Calculated properties

crystal	case	method	remark	result
gaseous WH2F4	name: tetrafluorodihydridotungsten	ωB97M-V//ωB97X-D3(BJ)	-	E(cation//rearranged cation) − E(cation//neutral) -3.12 eV; negative-ion energy change on relaxing from the neutral's geometry -0.50 eV
gaseous ZrF2(OH)2	name: difluorodihydroxozirconium	ωB97M-V//ωB97X-D3(BJ)	-	ΔE<sub>relax</sub> (cation, neutral geometry → cation geometry) -0.91 eV
gaseous ZrMe(OMe)	name: methoxo(methyl)zirconium	ωB97M-V//ωB97X-D3(BJ)	a ground state's spin is unsure	ΔE<sub>relax</sub> (cation, neutral geometry → cation geometry) -0.35 eV; negative-ion energy change on relaxing from the neutral's geometry -0.07 eV
gaseous Sn(NH2)	name: amidotin	ωB97M-V//ωB97X-D3(BJ)	-	ΔE<sub>relax</sub> (cation, neutral geometry → cation geometry) -0.03 eV; negative-ion energy change on relaxing from the neutral's geometry -0.18 eV
gaseous AlCl2(NC4H8)	name: dichloro(pyrrolidino)aluminium	ωB97M-V//ωB97X-D3(BJ)	-	ΔE<sub>relax</sub> (cation, neutral geometry → cation geometry) -0.60 eV
gaseous SOBr2	name: thionyl bromide	ωB97M-V//ωB97X-D3(BJ)	-	ΔE<sub>relax</sub> (cation, neutral geometry → cation geometry) -0.32 eV; negative-ion energy change on relaxing from the neutral's geometry -1.51 eV
gaseous AlI	name: aluminium monoiodide	ωB97M-V//ωB97X-D3(BJ)	-	ΔE<sub>relax</sub> (cation, neutral geometry → cation geometry) -0.02 eV; negative-ion energy change on relaxing from the neutral's geometry -0.17 eV
gaseous AlCl2(NEt2)	name: dichloro(diethylamido)aluminium	ωB97M-V//ωB97X-D3(BJ)	-	ΔE<sub>relax</sub> (cation, neutral geometry → cation geometry) -0.51 eV
gaseous BH3(NMe3)	name: trihydrido(trimethylamine)boron	ωB97M-V//ωB97X-D3(BJ)	-	ΔE<sub>relax</sub> (cation, neutral geometry → cation geometry) -1.45 eV
gaseous PtI4	name: platinum tetraiodide	ωB97M-V//ωB97X-D3(BJ)	-	E(cation//rearranged cation) − E(cation//neutral) -1.11 eV; negative-ion energy change on relaxing from the neutral's geometry -0.35 eV
gaseous AlH2(SiH3)	name: dihydrido(silyl)aluminium	ωB97M-V//ωB97X-D3(BJ)	-	ΔE<sub>relax</sub> (cation, neutral geometry → cation geometry) -0.86 eV; negative-ion energy change on relaxing from the neutral's geometry -0.21 eV
gaseous Rh(PF3)	name: (trifluorophosphine)rhodium	ωB97M-V//ωB97X-D3(BJ)	-	ΔE<sub>relax</sub> (cation, neutral geometry → cation geometry) -0.40 eV; negative-ion energy change on relaxing from the neutral's geometry -0.28 eV
gaseous ZrCl3(O2CH)	name: trichloro(formato)zirconium	ωB97M-V//ωB97X-D3(BJ)	-	ΔE<sub>relax</sub> (cation, neutral geometry → cation geometry) -0.99 eV; negative-ion energy change on relaxing from the neutral's geometry -0.46 eV
gaseous Zr(OEt)3	name: triethoxozirconium	ωB97M-V//ωB97X-D3(BJ)	-	ΔE<sub>relax</sub> (cation, neutral geometry → cation geometry) -0.28 eV; negative-ion energy change on relaxing from the neutral's geometry -0.03 eV
gaseous C2HF3	name: trifluoroethylene	ωB97M-V//ωB97X-D3(BJ)	-	ΔE<sub>relax</sub> (cation, neutral geometry → cation geometry) -0.53 eV
gaseous Zn(OSiMe3)2	name: bis(trimethylsiloxo)zinc	ωB97M-V//ωB97X-D3(BJ)	-	ΔE<sub>relax</sub> (cation, neutral geometry → cation geometry) -0.74 eV
gaseous Mg(NCO)2	name: bis(isocyanato)magnesium	ωB97M-V//ωB97X-D3(BJ)	-	ΔE<sub>relax</sub> (cation, neutral geometry → cation geometry) -0.14 eV; negative-ion energy change on relaxing from the neutral's geometry -0.66 eV
gaseous Si(OMe)3(O2CH)	name: (formato)trimethoxysilane	ωB97M-V//ωB97X-D3(BJ)	-	ΔE<sub>relax</sub> (cation, neutral geometry → cation geometry) -1.02 eV
gaseous IrCp(CO)(N2)	name: carbonyl(cyclopentadienyl)(dinitrogen)iridium	ωB97M-V//ωB97X-D3(BJ)	-	ΔE<sub>relax</sub> (cation, neutral geometry → cation geometry) -0.25 eV
gaseous MoO2H2	name: dihydridodioxomolybdenum	ωB97M-V//ωB97X-D3(BJ)	-	E(cation//rearranged cation) − E(cation//neutral) -3.58 eV; negative-ion energy change on relaxing from the neutral's geometry -0.52 eV
gaseous Si(CF3)F2	name: difluoro(trifluoromethyl)silicon	ωB97M-V//ωB97X-D3(BJ)	-	ΔE<sub>relax</sub> (cation, neutral geometry → cation geometry) -1.26 eV; negative-ion energy change on relaxing from the neutral's geometry -0.81 eV
gaseous Sn(GeH3)Cl3	name: trichloro(germyl)tin	ωB97M-V//ωB97X-D3(BJ)	-	ΔE<sub>relax</sub> (cation, neutral geometry → cation geometry) -0.74 eV; negative-ion energy change on relaxing from the neutral's geometry -1.27 eV
gaseous NbF2Cl3	name: trichlorodifluoroniobium	ωB97M-V//ωB97X-D3(BJ)	-	ΔE<sub>relax</sub> (cation, neutral geometry → cation geometry) -1.74 eV; negative-ion energy change on relaxing from the neutral's geometry -1.13 eV
gaseous LuMe3	name: trimethyllutetium	ωB97M-V//ωB97X-D3(BJ)	-	ΔE<sub>relax</sub> (cation, neutral geometry → cation geometry) -0.67 eV; negative-ion energy change on relaxing from the neutral's geometry -0.14 eV